According to DFT-r2SCAN, substitutional Sb on Si sites at the Σ11 (113)[11̄0] symmetric tilt grain boundary of fluorite-type NiSi₂ (replacing silicon 1.3 Å from the grain-boundary plane, one solute atom for every 0.72 nm²) (remark: not checked against measurements) has a segregation energy E_seg (zero: solute substituting in bulk NiSi₂, negative: bound) of -0.96 eV.